| Crystal | Case | Functional | Remark | Result |
|---|---|---|---|---|
| F⁻ attack with NH4⁺ on the Ge-Ge bond of GeH(GeH3)(OH)-GeH3 in aqueous solution (germanium cluster model) | 3 additional explicit water molecules, 1 M preassociated etchant, direct pathway without adduct formation | ωB97M-V/SMD//B3LYP-D4 | this method missed its lab check; no saddle was found, so a constrained structure stands in for it | electronic energy of the second transition state relative to the separated reactants (Ge-O forms) 63.1 kJ/mol |
| rupture of the Ti–O linkage of Ti(OH)3-OTi(OH)3 (a molecular model of TiO2) in water on attack by HO2⁻ (whose O–O linkage stays intact) | 3 extra explicit H2O, [etchant] = 1 M, incoming ligand coordinates to the metal first | ωB97M-V/SMD//B3LYP-D4 | this method missed its lab check; includes the metal's uptake of water; the metal may hold too few waters; forms with a further bridge, which can be much lower, were left out | electronic energy of the second transition state relative to the separated reactants (H transfer) -117.1 kJ/mol; electronic energy of the third transition state relative to the separated reactants (H transfer) -131.6 kJ/mol |
| aqueous cleavage of the Ti-N bond of Ti(OH)3-NHTi(OH)3 (a cluster model of the oxidised surface of a nitride of Ti) by NH2OH (by its O) | 3 extra explicit H2O, [etchant] = 1 M, incoming ligand coordinates to the metal first | ωB97M-V/SMD//B3LYP-D4 | this method missed its lab check; no saddle was found, so a constrained structure stands in for it; includes the metal's uptake of water; the metal may hold too few waters; forms with a further bridge, which can be much lower, were left out | electronic energy of the second transition state relative to the separated reactants (Ti-N breaks) -90.3 kJ/mol |
| Si–O bond cleavage in Si(OH)2F-OH by F⁻ in aqueous solution | extra explicit waters: 3, etchant: 1 M, mechanism: associative | ωB97M-V/SMD//B3LYP-D4 | this method missed its lab check | electronic energy of the second transition state relative to the separated reactants (Si-O breaks and H transfer) -2.6 kJ/mol; electronic energy of the product complex relative to the separated reactants -56.0 kJ/mol |
| breaking of the Si–Cl bond in SiH3-Cl by aqueous HF2⁻ | extra explicit waters: 3, etchant: 1 M, mechanism: associative | ωB97M-V/SMD//B3LYP-D4 | this method missed its lab check; no saddle was found, so a constrained structure stands in for it | electronic energy of the second transition state relative to the separated reactants (Si-Cl breaks) -74.0 kJ/mol |